Calculated properties

When Co6Ni2AgAl6 (space group Fmmm) is calculated with LDA, the magnetization M is 0.4 μB/atom.